Formula, System, Method, Shortest W-Ir distance [Å], Bader charge of the W solute [e], "Expansion normal to the boundary, relative to the clean one [Å]"
W impurity in a Σ5(001) twist boundary of FCC Ir, "replacing Ir, 2.71 solute atoms per nm²", r2SCAN, 2.63, 1.38, 0.00